Simulation summary

zircon-type ZrSiO4, vacancy-F pair (V_{O}–F_{O}), charge state -1 / r²SCAN (remark: such values missed their lab check) / Si 2p EB(defective) − EB(pristine) in the initial-state picture for an atom 1.4 Å from the defect centre: -1.18 eV / average initial-state O 1s core-level shift (CLS, binding-energy scale) from pristine bulk for 2 atoms in the shell 2.5 Å from the defect center, lower in value of the shell's 2 environments: -0.40 eV / oxygen 1s initial-state chemical shift in binding energy, referenced to the perfect lattice and averaged over the 2 atoms in the higher-valued of 2 distinct sets lying 2.5 Å from the centre of the defect: -0.17 eV / initial-state contribution to the O 1s XPS binding-energy shift from the pristine crystal, averaged over 2 atoms 3.1 Å from the defect centre: -0.26 eV / initial-state contribution to the O 1s XPS binding-energy shift from the pristine crystal, averaged over 2 atoms 3.8 Å from the defect centre: -0.19 eV / initial-state contribution to the O 1s XPS binding-energy shift from the pristine crystal, averaged over 3 atoms 4.0 Å from the defect centre: -0.19 eV
4H-SiC (P6_3mc, #186), Sc-B pair (Sc_{Si}–B_{Si}), 4H host, defect of charge 0 at the Si site having 4 C atoms between 1.88 and 1.89 Å away / r²SCAN (remark: such values missed their lab check) / Si 2p EB(defective) − EB(pristine) in the initial-state picture for an atom 4.0 Å from the defect centre: -0.09 eV / Si 2p EB(defective) − EB(pristine) in the initial-state picture for an atom 4.4 Å from the defect centre: 0.89 eV / C 1s EB(defective) − EB(pristine) in the initial-state picture for an atom 6.1 Å from the defect centre: 0.44 eV
zircon-type HfSiO4, H-Si pair (H_{i}–Si_{Hf}), charge state +1 / r²SCAN (remark: such values missed their lab check; the frozen core may make Si's shifts 10 to 20% too large) / Si 2p EB(defective) − EB(pristine) in the initial-state picture for an atom 1.3 Å from the defect centre: 2.86 eV / Si 2p EB(defective) − EB(pristine) in the initial-state picture for an atom 2.9 Å from the defect centre: -0.26 eV / initial-state Si 2p BE shift vs. pristine bulk (one atom at 3.3 Å from the defect center, lower-valued of 2 distinct environments there): 0.43 eV / initial-state Si 2p core-level shift (CLS, binding-energy scale) from pristine bulk for one atom in the shell 3.3 Å from the defect center, higher in value of the shell's 2 site classes: 0.76 eV / Si 2p EB(defective) − EB(pristine) in the initial-state picture for an atom 3.8 Å from the defect centre: 0.83 eV
diamond cubic Si (Fd-3m), Au on Si's site next to Te on Si's site, charge -1 / r²SCAN (remark: such values missed their lab check; one k-point can split like atoms by about 0.3 eV; the frozen core may make Si's shifts 10 to 20% too large) / average initial-state Si 2p core-level shift (CLS, binding-energy scale) from pristine bulk for 2 atoms in the shell 2.9 Å from the defect center, lower in value of the shell's 2 environments: -1.00 eV / initial-state Si 2p core-level shift (CLS, binding-energy scale) from pristine bulk for one atom in the shell 2.9 Å from the defect center, higher in value of the shell's 2 site classes: -0.95 eV / initial-state contribution to the Si 2p XPS binding-energy shift from the pristine crystal, averaged over 3 atoms 3.3 Å from the defect centre: 0.39 eV / initial-state contribution to the Si 2p XPS binding-energy shift from the pristine crystal, averaged over 2 atoms 4.0 Å from the defect centre: -0.44 eV / initial-state contribution to the Si 2p XPS binding-energy shift from the pristine crystal, averaged over 3 atoms 4.1 Å from the defect centre: -0.10 eV / initial-state contribution to the Si 2p XPS binding-energy shift from the pristine crystal, averaged over 3 atoms 4.7 Å from the defect centre: -0.50 eV